Simulation summary

optPBE-vdW gives orthorhombic Mg₂TiO₄ in Pbam a calculated widest gap in the density of states around EF of 2.595 eV and a calculated electronic gap between occupied and empty levels of 2.595 eV.
TASK predicts that triclinic CuSiF₆ in P-1 (remark: doubtful) has a calculated widest gap in the density of states around EF of 6.546 eV.
HSE06 gives C substituting for Ge in GeS2 in I-42d (1 in 10) a calculated widest gap in the density of states around EF of 3.630 eV and a calculated electronic gap between occupied and empty levels of 3.630 eV. When undoped GeS2 (amorphous, glass) is measured, the optical gap is 3.2 eV (approximate).
LDA+U predicts that monoclinic Li₂ScRhO₄ in P2/m has a calculated widest gap in the density of states around EF of 1.235 eV and a calculated electronic gap between occupied and empty levels of 1.235 eV.